DFT results

r²SCAN+U run on Li3TiV2O6 [C2/m] finished: energy of formation = -2.6 eV/atom